| Compound | Space group | System | Theory | Remark | Result |
|---|---|---|---|---|---|
| orthorhombic dinickel silicide | Pnma | free-standing [001] NW (diameter 0.76 nm), 30-atom Ni20Si10 repeat unit | PBEsol on rescaled r²SCAN geometries | not checked against measurements | excess energy over the bulk crystal (0 K) 0.840 eV/atom; excess energy per nominal surface area (0 K) 2.41 J/m² |
| trigonal Ni2Al3 | P-3m1 | freestanding 0.76-nm-thick (10-10)-oriented thin film, 7-atomic-layer slab with two Al-terminated surfaces | r²SCAN | not checked against measurements | excess energy over the bulk crystal (0 K, surplus atoms referred to Al metal) 0.353 eV/atom; excess energy per nominal surface area (0 K, surplus atoms referred to Al metal) 1.60 J/m² |
| hexagonal titanium | P6_3/mmc | free-standing [0001] NW (diameter 0.44 nm), 4 atoms in one repeat length | r²SCAN | not checked against measurements; magnetic here, unlike the bulk, perhaps spuriously | excess energy over the bulk crystal (0 K) 2.309 eV/atom; excess energy per nominal surface area (0 K) 2.33 J/m² |
| cubic hafnium mononitride | Fm-3m | freestanding 0.64-nm-thick (110)-oriented thin film, number of atomic layers N = 4 | r²SCAN | not checked against measurements; magnetic here, unlike the bulk, perhaps spuriously | excess energy over the bulk crystal (0 K) 0.637 eV/atom; excess energy per nominal surface area (0 K) 2.84 J/m² |
| trigonal Pd2Al3 | P-3m1 | free-standing [0001] NW (diameter 1.25 nm), 40-atom Al24Pd16 repeat unit | RPBE on rescaled r²SCAN geometries | not checked against measurements | excess energy over the bulk crystal (0 K) 0.415 eV/atom; excess energy per nominal surface area (0 K) 1.27 J/m² |
| orthorhombic palladium monosilicide | Pnma | free-standing [010] NW (diameter 1.36 nm), 34-atom Pd17Si17 repeat unit | RPBE on rescaled r²SCAN geometries | not checked against measurements | excess energy over the bulk crystal (0 K) 0.362 eV/atom; excess energy per nominal surface area (0 K) 1.30 J/m² |
| cubic platinum dialuminide | Fm-3m | freestanding 0.21-nm-thick (110)-oriented thin film, 1-atom-thick layer | RPBE on rescaled r²SCAN geometries | not checked against measurements | excess energy over the bulk crystal (0 K) 1.263 eV/atom; excess energy per nominal surface area (0 K) 1.20 J/m² |
| tetragonal Ru2Al3 | I4/mmm | freestanding 2.14-nm-thick (001)-oriented thin film, 15 atomic layers, Al termination top and bottom, bulk-truncated d_12(Al–Ru) = 1.26 Å | PBEsol on rescaled r²SCAN geometries | not checked against measurements | excess energy over the bulk crystal (0 K) 0.112 eV/atom; excess energy per nominal surface area (0 K) 1.43 J/m² |
| cubic zirconium mononitride | Fm-3m | free-standing [100] NW (diameter 0.45 nm), 6-atom Zr3N3 repeat unit | PBEsol on rescaled r²SCAN geometries | not checked against measurements; run without spin, though it may be magnetic | excess energy over the bulk crystal (0 K) 1.691 eV/atom; excess energy per nominal surface area (0 K) 2.56 J/m² |
| trigonal Cu2Al3 | P-3m1 | freestanding 0.82-nm-thick (11-20)-oriented thin film, number of atomic layers N = 4 | r²SCAN | not checked against measurements | excess energy over the bulk crystal (0 K) 0.242 eV/atom; excess energy per nominal surface area (0 K) 1.10 J/m² |
| cubic tantalum monocarbide | Fm-3m | free-standing [100] NW (diameter 1.01 nm), 32-atom Ta16C16 repeat unit | PBEsol on rescaled r²SCAN geometries | not checked against measurements | excess energy over the bulk crystal (0 K) 0.636 eV/atom; excess energy per nominal surface area (0 K) 2.33 J/m² |
| ScAl | Pm-3m | free-standing 0.48 nm thick (110) film, 2 atomic layers | r²SCAN | not checked against measurements | excess energy over the bulk crystal (0 K) 0.665 eV/atom; excess energy per nominal surface area (0 K) 1.32 J/m² |